Simulation summary

[PET-OMat-S (machine-learned potential)] Ta2Ru3VN6 (space group P-6m2, No. 187): lowest zone-centre optic mode frequency (negative when imaginary) = -171.1 cm-1